We ran optB88-vdW//r²SCAN+rVV10 on the reaction O-H* + HfCl4 → O-HfCl3* + HCl at a full inhibitor layer of (dimethylamino)trimethylsilane (bound by SiMe3(NMe2) + H* → SiC3H9* + C2H7N; 3.4 per nm²), less one molecule per cell, on amorphous InGaZnO4 surface bearing 6.9 OH groups per nm² (1.16 nm² surface unit cell) (remark: not checked against measurements; one patch of a glass that a learned potential made; the slab has a lower form) and found that its reaction energy (from the separated reactants to the separated products) is -0.20 eV.

When the initial uptake of bis(ethylcyclopentadienyl)ruthenium with no inhibitor on bare Ru(0001) versus methylated amorphous SiO2 (a model of SiOCH), with 2.8 Si-CH3 and 1.4 OH per nm² (P_prec = 10 Pa) is calculated with transition-state theory on r²SCAN+rVV10 (no better than guessing on published processes) (remark: this method missed its lab check on sticking probabilities; first steps on ideal surfaces, not a film's selectivity; one patch of a glass that a learned potential made; the limits are for a further step that takes 1 s or no time; the slab may have a lower form; this approach missed its lab check on selectivity; uptake on Ru(0001) may be too high; uptake on SiOCH may be too high), the lower limit of log10 of the uptake rate on Ru(0001) over that on SiOCH (150 °C) is 18.8 and the upper limit of log10 of the uptake rate on Ru(0001) over that on SiOCH (150 °C) is 22.8.

When the reaction O-SiH2I* + H → O-SiH2* + HI (ligand's removal by a hydrogen atom; following O-H* + SiH2I2 → O-SiH2I* + HI; the grafted Si is bonded to one O of the surface) on α-cristobalite SiO2(101) with 4.9 single silanols per nm² (1.63 nm² cell) is calculated with r²SCAN+rVV10, the highest occupied level of the slab (before the step, relative to vacuum) is -7.12 eV, the lowest unoccupied level of the slab (before the step, relative to vacuum) is -1.46 eV, the highest occupied level of the slab (after the step, with any gaseous product gone, relative to vacuum) is -5.40 eV and the lowest unoccupied level of the slab (after the step, with any gaseous product gone, relative to vacuum) is -2.87 eV.

When a Si atom (bonded to 3 H and N, and to O of the surface) of intact adsorbed SiH3(NiPr2) on bare (100) face of MgO (coverage = 0.71/nm2) is calculated with PBEsol ΔSCF on r²SCAN+rVV10 geometries (remark: its lab check passed, but had no case like this), the core-level Si 2p3/2 binding energy (from the vacuum level of the adsorbate-free surface, calibrated to one measured line) is 105.03 eV.

We ran HISS on Hg on Al's site in wurtzite AlN (P63mc) (net spin 2 μB at charge +1 and 1 μB at charge 0) (remark: such barriers missed their lab check, and real ones can be far lower) and found that its Marcus capture barrier (hole capture at charge 0) is 0.03 eV.

We ran r²SCAN-D4//PBE0-D3(BJ) on the gas-phase reaction Cr(C2Me2)(CO)5 → Cr(CO)5 + butyne (C2Me2: 2-butyne, butyne: 2-butyne) (remark: this method missed its lab check) and found that its bond dissociation enthalpy at 298 K is 105.5 kJ/mol.

When a 3-layer stack of WSe2 in AbA CaC AcA stacking (sites lettered from the bottom, anions in capitals) is calculated with DFT-LDA (remark: not checked against measurements), the valence band maximum relative to the vacuum above is -5.105 eV and the conduction band minimum relative to the vacuum above is -4.027 eV.

We ran transition-state theory on r²SCAN+rVV10 on the reaction Ru(tmm)(CO)3 → RuC7H6O3* (in which the surface's Si-N bond parts; Ru(tmm)(CO)3 = tricarbonyl(trimethylenemethane)ruthenium) on a-Si2N2O with NH2, OH and NH surface densities of 1.7, 3.4 and 3.4 nm⁻² (surface cell area 1.18 nm², p = 10 Pa) (remark: this method missed its lab check on sticking probabilities; its edge-sharing tetrahedra may be unusually reactive; one patch of a glass that a learned potential made; the slab has a lower form; with estimated vibrations) and found that its log10 of the net rate per site in s⁻¹, ignoring competing reactions (150 °C) is -18.6, its log10 of the net rate per site in s⁻¹, ignoring competing reactions (250 °C) is -15.2, its log10 of the net rate per site in s⁻¹, ignoring competing reactions (350 °C) is -12.9 and its log10 of the net rate per site in s⁻¹, ignoring competing reactions (450 °C) is -11.2.

When TiO2 (rutile) ((100) film at +0.5% biaxial strain, space group Pnnm, the ideal rutile cell's axes, single domain at 0 K and fixed strain) is calculated with DFT-LDA (remark: the same calculation in r2SCAN+rVV10 missed its lab check; undoped rutile TiO2 comes out much too soft), the permittivity between fields of ±1 MV/cm (normal to the film) is 184, the polarization induced by 1 MV/cm (normal to the film) is 16.25 μC/cm² and the energy density stored at 1 MV/cm (normal to the film) is 7.77 J/cm³.

We ran scalar-relativistic LDA on an isolated neutral Li–Zn atom pair (lowest-lying state found, unrestricted orbitals) (remark: unlike r2SCAN's) and found that its net number of unpaired spins (0.35 Å apart) is 1, its net number of unpaired spins (0.4 Å apart) is 1, its net number of unpaired spins (0.45 Å apart) is 1 and its net number of unpaired spins (0.5 Å apart) is 1.

When a vertical stack of monolayer PtS2 (top) and polar monolayer CuInP2S6 (bottom) (√3×√3/1×1 supercell, twist angle 30°, polar layer strained to match, its polarization pointing toward PtS2, which is on its Cu side) is calculated with rev-vdW-DF2 (remark: not checked against measurements), the conduction band offset (PtS2's edge minus the polar layer's) is -0.604 eV and the conduction band edge of PtS2 relative to the vacuum below the polar layer is -5.272 eV.

We ran HSE06 hybrid DFT on F on S's site in free-standing monolayer 1T-SnS2 (remark: depends on the cell's size; such values missed their lab check) and found that its transition level above valence band (+1/0) is 2.06 eV, its transition level below conduction band (+1/0) is 0.47 eV and its transition level relative to the vacuum level (+1/0) is -5.38 eV.